Simulation summary

[hybrid DFT (HSE06)] orthorhombic IrCo3Si2 (Pmc21) (remark: doubtful: it includes the strain energy of another functional's geometry): formation energy = -0.38 eV/atom
[hybrid DFT (HSE06)] trigonal NaTl2CrCl6 (P-3m1), (11-20) facet, 13.8 Å thick film: ionization energy = 7.76 eV